Calculated properties

tetragonal TiCo<sub>4</sub>Ge<sub>6</sub> (I-42m) | PET-OMat-S (machine-learned potential) (remark: without LO-TO splitting) | ω<sub>max</sub>(Γ): 338 cm⁻¹
cubic Au<sub>4</sub>GeSb<sub>3</sub> (Pm-3m) | PET-OMAD-S (machine-learned potential) (remark: without LO-TO splitting) | ω<sub>max</sub>(Γ): 141 cm⁻¹